{"compound": "CuBe2GaSe4", "space_group": "I-42m", "method": "r2SCAN", "mean Bader basin volume (Cu) [Å³]": 14.8, "mean Bader basin volume (Be) [Å³]": 2.5, "mean Bader basin volume (Ga) [Å³]": 14.1, "mean Bader basin volume (Se) [Å³]": 30.4}
{"compound": "PdAu3I8", "space_group": "C2/m", "method": "r2SCAN+rVV10", "mean Bader basin volume (Pd) [Å³]": 20.4, "mean Bader basin volume (Au) [Å³]": 23.9, "mean Bader basin volume (I) [Å³]": 40.1}
{"compound": "Sc5Mg5Ag2", "space_group": "C2/m", "method": "r2SCAN", "mean Bader basin volume (Sc) [Å³]": 17.2, "mean Bader basin volume (Mg) [Å³]": 18.7, "mean Bader basin volume (Ag) [Å³]": 45.0}
{"compound": "half-Heusler LiAlSi", "method": "r2SCAN", "mean Bader basin volume (Li) [Å³]": 3.4, "mean Bader basin volume (Al) [Å³]": 9.7, "mean Bader basin volume (Si) [Å³]": 38.7}
{"compound": "HfZrO4", "space_group": "P4/nbm", "method": "r2SCAN", "mean Bader basin volume (Hf) [Å³]": 9.7, "mean Bader basin volume (Zr) [Å³]": 9.8, "mean Bader basin volume (O) [Å³]": 11.7}
{"compound": "Mg6RhSn2", "space_group": "P-62m", "method": "r2SCAN", "mean Bader basin volume (Mg) [Å³]": 7.5, "mean Bader basin volume (Rh) [Å³]": 48.6, "mean Bader basin volume (Sn) [Å³]": 47.1}
{"compound": "YScO3", "space_group": "Ibca", "method": "r2SCAN", "mean Bader basin volume (Y) [Å³]": 12.6, "mean Bader basin volume (Sc) [Å³]": 8.9, "mean Bader basin volume (O) [Å³]": 15.2}
{"compound": "Mg3MnCo2", "space_group": "Fd-3m", "method": "r2SCAN", "mean Bader basin volume (Mg) [Å³]": 7.9, "mean Bader basin volume (Mn) [Å³]": 16.8, "mean Bader basin volume (Co) [Å³]": 27.5}